Computed values

compound; case; functional; remark; result
OH-covered monoclinic HfO2(-111) (2.3 terminal OH nm⁻², 2.3 bridging OH nm⁻²); band of the O-H stretch of OH bonded to Hf (one mode per cell) at the reacting site before the step O-H* + Ru(EtCp)(dmpd) → O-Ru(EtCp)* + Hdmpd (dmpd = 2,4-dimethylpentadienyl), cell covering 1.3 square nanometres; r2SCAN+rVV10; -; "mean length of the stretching bonds 0.961 Å; Cartesian force constant between the bond's two atoms (along the bond) 49.7 eV/Å²"
In2O3 in the amorphous phase; "In atom (bonded to 6 O; 3.75 Å from the defect) at an O vacancy holding two H (charge +2; as one H on metal and a hydroxyl; the missing O was bonded to 4 In; nearest metals In at 2.1 Å, In at 2.1 Å, In at 2.4 Å, In at 2.6 Å and In at 3.5 Å)"; r2SCAN; "such values missed their lab check, which had only other elements; a learned potential made the glass"; "quadrupole coupling C_Q of ¹¹⁵In -311 MHz; field-gradient asymmetry η 0.32"